compound	theory	remark	result
non-crystalline Ge25Sb39Te36	r2SCAN with HSE06's shift	a learned potential made the glass; this method failed a lab check: Tauc gap, between like materials	calculated Tauc gap 0.355 eV
Al<sub>25.3</sub>Mg<sub>13.9</sub>Si<sub>3</sub>O<sub>57.8</sub> glass	r2SCAN with HSE06's shift	a learned potential made the glass	calculated Tauc gap 5.218 eV; refractive index at 633 nm 1.661
non-crystalline Hf0.44Si0.35Ti0.21O2	r2SCAN with HSE06's shift	a learned potential made the glass	calculated Tauc gap 4.450 eV; refractive index at 633 nm 1.913
non-crystalline Ta0.84Ge0.09Ti0.07O2.42	r2SCAN with HSE06's shift	a learned potential made the glass	calculated Tauc gap 4.558 eV; refractive index at 633 nm 2.097
non-crystalline Zr0.82Al0.12La0.06O1.91	r2SCAN with HSE06's shift	a learned potential made the glass	calculated Tauc gap 5.138 eV; refractive index at 633 nm 2.143
amorphous Ta59Ti23Te18 oxide	r2SCAN with HSE06's shift	a learned potential made the glass	calculated Tauc gap 4.230 eV; refractive index at 633 nm 2.143
amorphous Ge25In14Se32Te29	r2SCAN with HSE06's shift	a learned potential made the glass; this method failed a lab check: Tauc gap, between like materials	calculated Tauc gap 0.870 eV
non-crystalline Ge46Se26Te28	r2SCAN with HSE06's shift	a learned potential made the glass; this method failed a lab check: Tauc gap, between like materials	calculated Tauc gap 0.602 eV